{"compound": "Σ3 (111)[1-10] symmetric tilt grain boundary in fluorite CoSi2", "system": "pulled perpendicular to the grain boundary at fixed cross-section and 0 K, 30-site bicrystal cell, 3.8 Å across at minimum, grains 15 Å thick, energy cutoff of 450 eV", "method": "DFT-r2SCAN", "remark": "a lower structure of the boundary may exist; the cell has a further fault beside this boundary", "mean in-plane stress at the peak normal stress, tension positive [GPa]": 9.2, "boundary-plane shear stress at maximum normal stress [GPa]": 0.0}
{"compound": "P substituting for Cu at the Σ5 (210)[001] symmetric tilt grain boundary in fcc Cu", "system": "one P atom per 0.14 nm² of boundary, pulled along its normal at 0 K with the lateral lattice held, 30-site bicrystal 3.6 Å across at its narrowest with boundaries 12 Å apart", "method": "DFT-r2SCAN", "mean in-plane stress at the peak normal stress, tension positive [GPa]": 7.8, "boundary-plane shear stress at maximum normal stress [GPa]": 0.0}
{"compound": "the Σ5 (310)[001] symmetric tilt grain boundary in fcc Ir", "system": "pulled along its normal at 0 K with the lateral lattice held, 44-site bicrystal 3.9 Å across at its narrowest with boundaries 14 Å apart, 450 eV cutoff", "method": "DFT-r2SCAN", "mean in-plane stress at the peak normal stress, tension positive [GPa]": 17.4, "boundary-plane shear stress at maximum normal stress [GPa]": 0.0}